Simulation summary

* TiSnS$_{4}$ (space group P3m1), (0001)-plane biaxial strain: +2%, cell clamped out of plane: MACE-MPA-0+D3(BJ) (machine-learned potential) elastic strain energy 8.626 meV/atom, mean in-plane stress σ$_{∥}$ (positive = tensile) 3.184 GPa
* CoFeNi$_{2}$ (space group P4mm), uniaxial strain ∥ [001]: +2%: EAM (force field) elastic strain energy 1.005 meV/atom, tension-positive uniaxial stress 1.616 GPa